Calculated properties

Ga₂AlAs₂Sb [Imm2], -1.5% uniaxial strain along [100] by PET-OMAD-S (machine-learned potential) -> lowest optical phonon at the zone centre (negative if imaginary) 62.67 cm⁻¹
BO₂N, nanosheet, -1% uniaxial strain in its plane, at right angles to a shortest lattice vector by SevenNet-0 (machine-learned potential) -> lowest optical phonon at the zone centre (negative if imaginary) -598.1 cm⁻¹